scalar-relativistic MP2 predicts that an isolated pair of neutral Na and Ba atoms (lowest electronic state found, relative to the separate atoms) (remark: not checked against measurements) has an interaction energy ΔE_int at 0.5 Å of 1157.4 eV, an interaction energy ΔE_int at 0.6 Å of 687.2 eV, an interaction energy ΔE_int at 0.7 Å of 422.7 eV, an interaction energy ΔE_int at 0.8 Å of 261.3 eV, an interaction energy ΔE_int at 0.9 Å of 166.1 eV and an interaction energy ΔE_int at 1 Å of 110.3 eV.

harmonic transition-state theory on rev-vdW-DF2 predicts that the bond scission step SiIN(C(CH3)(NCH3))(CH3)* → SiN(C(CH3)(NCH3))(CH3)* + I* on the Si termination of NiSi2(111) (remark: this method missed its lab check on barriers) has a log10 kf(200 °C) in s⁻¹ of 9.9, a log10 kf(300 °C) in s⁻¹ of 10.4, a log10 kf(400 °C) in s⁻¹ of 10.7 and a log10 of the site-normalized backward rate constant in s⁻¹ at unit coverages, 300 °C of 9.7.

r2SCAN+rVV10 gives AlCl3 adsorbed on GaN(0001), with H on three in four of the top Ga atoms (molecularly adsorbed at 0.95 per nm²) (remark: partly dissociated, with a bond stretched by over 18%; the slab has an unscreened polarization field; a bond of the surface opens) a slab deformation energy of 1.43 eV, a deformation energy of the adsorbate of 2.26 eV, an adsorbate-slab interaction energy, excluding deformation energies of -6.04 eV, a change in nonlocal dispersion energy on adsorption of -0.45 eV, a ΔE_ZPE on adsorption of 0.03 eV and a highest-frequency harmonic mode of the adsorbate of 565 1/cm.

ωB97X-D3(BJ) predicts that the gas-phase ligand exchange Nb((CH3)3CN)(N(CH3)2)3 + BH3 → NbH((CH3)3CN)(N(CH3)2)2 + BH2N(CH3)2 has a singlet TS entropy with respect to the isolated reactants (step 2 of 2, 298 K, 1 bar) of -158.5 J/(mol K) and a ΔZPE‡ relative to separated reactants (singlet path, step 2 of 2) of 13.9 kJ mol⁻¹.

transition-state theory on rev-vdW-DF2//r2SCAN+rVV10 predicts that the reaction SbH3(g) → SbH2* + H* (dissociative adsorption) at two bonded surface atoms (bare Ge and bare Ge) on otherwise H-passivated Ge(110) surface (1.36 nm² supercell) (remark: r2SCAN+rVV10 missed its lab check on barriers) has a log10 of the rate in s⁻¹ per unoccupied site for gas-phase reactant at 1 Torr crossing the barrier at 300 °C of 1.2, a log10 of the rate in s⁻¹ per unoccupied site for gas-phase reactant at 1 Torr crossing the barrier at 400 °C of 1.3, a log10 of the rate in s⁻¹ per unoccupied site for gas-phase reactant at 1 Torr crossing the barrier at 500 °C of 1.5, a log10(k/s⁻¹) from the adsorbed state at 300 °C of 7.8, a log10(k/s⁻¹) from the adsorbed state at 400 °C of 8.5 and a log10(k/s⁻¹) from the adsorbed state at 500 °C of 9.0.

HSE06 ΔSCF on r2SCAN+rVV10 geometries gives a surface N atom (bonded to 2 Si, and to Al of the adsorbate; 1.4 Å below the adsorbate-free surface's top heavy atom) beside the adsorbed product of the step N-H* + AlMe3 → N-AlMe2* + CH4 on β-Si3N4(0001) with 6.0 NH2 and 6.0 NH per nm² (coverage 0.67 per nm²) (remark: its lab check passed, but had no case like this; the product may have lower forms) a N 1s binding energy (referenced to the vacuum level of the adsorbate-free surface, calibrated to one measured line) of 399.88 eV and a N 1s BE shift from the substrate signal of -0.56 eV.

HSE06 hybrid DFT predicts that a three-Ga-backed N dangling-bond trap near the Al2O3-on-GaN(0001) interface (1.1 Å into the GaN from interface 2, the N face, (000-1), of GaN against Al2O3, total charge +1, reaction: among the atoms of N-H + H on an anion, a step that breaks N-H and O-H and forms N-H, Al-O and O-H) (remark: one path at one site in one model; the reactants have a lower arrangement; not checked against measurements) has an initial state energy (EIS) with respect to the isolated neutral DB, gaseous H2 and a hole at the GaN valence band edge of -3.95 eV.

DD-r2SCAN gives interstitial N in monoclinic HfO2 (P21/c) (net spin 0 μB at charge +3 and 1 μB at charge +2) a ΔQ (+3/+2) of 2.67 amu^½ Å and a largest shift in atomic position between the relaxed +3 and +2 charge states of 0.15 Å.

DD-PBE0 on HSE06 geometries gives antimony substituting for gallium in indium gallium zinc oxide (P2/m) (Ga and Zn ordered in rows, charge +1, spin 1/2, about Cs symmetry, nucleus: Ga with 5 O at 1.85 to 2.24 Å, 3.43 Å from the atom with the most spin, mean of 2 alike) (remark: this charge is never the stable one) a site spin magnetisation (Voronoi-cell integration) of 0.014 electrons.

scalar-relativistic LDA predicts that an isolated pair of neutral B and Ta atoms (lowest electronic state found, head-on collision, by centre-of-mass energy) (remark: not checked against measurements) has a minimum internuclear distance at a collision energy of 1000 eV of 0.4128 Å and a minimum internuclear distance at a collision energy of 3000 eV of 0.2696 Å.

r2SCAN ΔSCF on HSE06 geometries gives an O atom (bonded to 1 C at 1.20 Å; bonded to the added C; 1.8 Å into the amorphous SiO2 from the interface) at interstitial C (charge 0; 0.8 Å into the amorphous SiO2 from the interface) in a stack of SiO2 on 4H-SiC(11-20) (remark: atoms' shifts narrowly missed their lab check; one small model of the interface; atoms move off their sites) a ΔBE (O 1s, same atom, with defect minus without) of -0.85 eV.

r2SCAN with semicore states predicts that an O atom (bonded to 3 In and 1 Zn at 2.01 to 2.26 Å) in amorphous In-Ga-Zn-O (In:Ga:Zn = 10:1:1) (pristine, quenched model 4) (remark: such values missed their lab check; a learned potential made the glass) has a ¹⁷O C_Q of -2.69 MHz.

CCSD(T)//ωB97X-D3(BJ) gives the dissociative (e,2e) reaction of gas-phase ScCl2I leading to neutral ScCl2 and the I⁺ ion (remark: not checked against measurements; includes a large, rough spin-orbit shift) a thermochemical onset at 0 K of 14.19 eV.

optB88-vdW//rev-vdW-DF2 predicts that bond cleavage in Mo(NH3)(OH)* yielding MoO(NH3)* and H* on the Mo/N-terminated (001) facet of β-phase Mo2N (remark: this method puts whole depositions too far uphill) has a reaction energy with each species adsorbed separately of -0.65 eV.

ωB97M-V/SMD//B3LYP-D4 with 12 explicit outer waters and a learned potential's vibrations predicts that the aqueous conversion of [Al(C2HO4)(H2O)4]²⁺ (octahedral, singlet, ligand bound by 2 carboxyl O, protonated at carboxyl O) to [Al(C2HO4)(H2O)5]²⁺ (octahedral, singlet, ligand bound by 1 carboxyl O, protonated at carboxyl O) (balanced by liquid water; ligand, in any protonation state: oxalate) (remark: not checked against measurements; unsure by about 10 kJ/mol) has a change in standard Gibbs free energy at 25 °C of 3.0 kJ mol⁻¹.

r2SCAN-D4//ωB97X-D3(BJ) gives the gas-phase reaction Ru(cyclo[CHCHCHCHN])(EtCp) + SiH(NH2)3 → RuH(EtCp) + Si(NH2)3(cyclo[NCHCHCHCH]) (second reactant: a molecular model of a hydride on nitride; surface modeled: silicon nitride) (remark: not checked against measurements; the saddle lies below the separated products; another of the model's groups binds in the highest saddle, which may lie too low) a ΔH‡(298 K) relative to separated reactants on the singlet surface of 47.8 kJ mol⁻¹.